Calculated properties

Within r2SCAN+U, Ni2Mn3O8 (C2/m) is found to have a constant-volume specific heat (Cv, 298 K) of 0.560 kJ/(kg K).